Calculated properties

Q: What does r²SCAN+rVV10 give for SiMe4 adsorbed on amorphous SiO2 with 4.1 Si-CH3 per nm² (coverage 0.69 per nm², intact) (remark: not checked against measurements; one small patch, and a learned potential made the glass)?
A: The electronic adsorption energy ΔE_ads, exothermic negative is -0.36 eV.